Zr$_3$MnCo$_7$Ir (R3m, #160), 193Ir Mössbauer spectrum by r2SCAN → electric quadrupole splitting at the iridium nucleus -2.21 mm/s, electric field gradient V$_{zz}$ at Ir -14.4 ×10²¹ V/m², EFG asymmetry (Ir) 0.00
Ba$_8$IrPt$_2$In (P2/m, #10), 193Ir Mössbauer spectrum by r2SCAN → electric quadrupole splitting at the iridium nucleus -0.79 mm/s, electric field gradient V$_{zz}$ at Ir -4.56 ×10²¹ V/m², EFG asymmetry (Ir) 0.87
Ca4IrSn (C2/c), 193Ir Mössbauer spectrum by r2SCAN → electric quadrupole splitting at the iridium nucleus -5.88 mm/s, electric field gradient V$_{zz}$ at Ir -37.4 ×10²¹ V/m², EFG asymmetry (Ir) 0.36
Ti$_2$AuB$_2$ (Cmmm, #65), 197Au Mössbauer spectrum by r2SCAN → electric quadrupole splitting at the gold nucleus 1.47 mm/s, electric field gradient V$_{zz}$ at Au 13.2 ×10²¹ V/m², EFG asymmetry (Au) 0.55